the MoF6* + H* → MoF5* + HF* step on the (110) facet of tetragonal-phase MoSi2 with Mo/Si termination was studied in rev-vdW-DF2 (remark: the saddle is only one stage's, and another may be higher; a lower path, on which other bonds change too, may exist; DFT didn't follow the whole path; the saddle is mainly another motion than the bond's breaking), where its molybdenum-fluorine distance in the activated complex (bond being broken) equals 2.46 Å, its length of the forming F-H bond in the transition state equals 0.95 Å, its magnitude of the imaginary frequency at the transition state in the rigid-slab approximation equals 228 1/cm, its net Bader charge of the adsorbate at the transition state equals -0.59 e and its ΔZPE‡ (forward) equals 0.09 eV.